First-principles data

orthorhombic La₃Li₂Sn₂ (Immm) (constrained to the La₃Zn₂Sn₂ lattice) was studied in GGA-PBEsol, where its average DOS within approximately ±0.2 eV of the Fermi level equals 1.099 states/eV per atom. tetragonal HfPt₆Y (P4/mmm) was studied in SCAN, where its average DOS within approximately ±0.2 eV of the Fermi level equals 0.496 states/eV per atom. Within r²SCAN, hexagonal BiCu₃ (P6₃/mmc) is found to have an average DOS within approximately ±0.2 eV of the Fermi level of 0.297 states/eV per atom. rhombohedral MoS₂Se₂Ta (R3m) was studied in HSE06+D3(BJ), where its average DOS within approximately ±0.2 eV of the Fermi level equals 0.275 states/eV per atom. Rh2Al2Si (P-3m1) (on the lattice of Co2Al2Si) was studied in HSE, where its average DOS within approximately ±0.2 eV of the Fermi level equals 0.266 states/eV per atom, its Voigt–Reuss–Hill shear modulus equals 113.9 GPa, its Young's modulus E in the Hill approximation equals 308.7 GPa, its C11 equals 497.7 GPa, its C12 equals 310.0 GPa and its C13 equals 256.1 GPa. Within BEEF-vdW, cubic Co₄CuTa (F4̄3m) is found to have an average DOS within approximately ±0.2 eV of the Fermi level of 1.279 states/eV per atom, a DOS spin polarization near EF of -53.71 % and a maximum local spin moment of 0.798 Bohr magnetons. Within r²SCAN, orthorhombic B₄Mn₃ (Immm) is found to have an average DOS within approximately ±0.2 eV of the Fermi level of 0.323 states/eV per atom, a DOS spin polarization near EF of -1.76 % and a maximum local spin moment of 2.373 Bohr magnetons. When B4Mn3 (Immm) is measured, the ordered moment is 2.92 μB (powder, for Mn, Mn at 2(c) site, neutron diffraction). orthorhombic Ru₂Si₄Ti₃V (Amm2) (+3% [010] uniaxial strain, lateral dimensions fixed) was studied in GGA-PBEsol, where its average DOS within approximately ±0.2 eV of the Fermi level equals 0.811 states/eV per atom, its maximum local spin moment equals 0.000 Bohr magnetons, its strain energy equals 13.86 meV per atom and its uniaxial stress σ (positive in tension) equals 10.20 GPa.